compound & case & method & remark & greatest depth of the H (below the host's highest atom, negative above it) [Å] & closest approach of the projectile to any O atom [Å] & closest approach of the projectile to any Si atom [Å] & greatest recoil energy of any of the slab's Si atoms [eV] & greatest recoil energy of any of the slab's O atoms [eV] \\
\hline
siloxane-bridged bare quartz SiO$_{2}$(0001) (α phase) & one impact of a neutral 25 eV H atom, incident along the normal, aimed at a point 0.1 Å from the highest Si atom, on a line that passes 1.57 Å from O at the top and 1.51 Å from O 0.1 Å below the top, slab at 0 K & r2SCAN molecular dynamics & the pseudopotentials make the closest collision's repulsion too low; one trajectory, not a mean & -0.06 & 1.42 & 0.71 & 2.45 & 1.07 \\